First-principles data

Within LAK on r2SCAN geometries, a Ga atom (bonded to 4 O; 2.98 Å from the defect) at an O vacancy holding one H (charge -1; as H on metal; the missing O was bonded to 1 In, 1 Ga and 1 Zn; nearest metals Zn at 2.0 Å, In at 2.1 Å, Ga at 2.2 Å, Ga at 2.6 Å and Ga at 2.9 Å) in amorphous InGaZnO4 (remark: such values missed their lab check; a learned potential made the glass; it may ionize in a larger cell; metals trap two of the electrons, and in HSE06 such forms are almost never as stable as charge +1) is found to have a C_Q (e²qQ/h) of ⁷¹Ga of 12.5 MHz.